Q: What does r2SCAN give for Nb2ZrAs in Cmcm?
A: The N_4d(E_F) of Zr in states/(eV·Zr atom) is 0.42, the N_4d(E_F) of Nb in states/(eV·Nb atom) is 0.58, the N_4s(E_F) of As in states/(eV·As atom) is 0.007 and the N_4p(E_F) of As in states/(eV·As atom) is 0.044.

Task: estimate the r2SCAN result for InPt2Sr8 in C2/m.
Answer: N_4d(E_F) of Sr in states/(eV·Sr atom) 0.69, N_5d(E_F) of Pt in states/(eV·Pt atom) 0.096, N_5s(E_F) of In in states/(eV·In atom) 0.031 and N_5p(E_F) of In in states/(eV·In atom) 1.47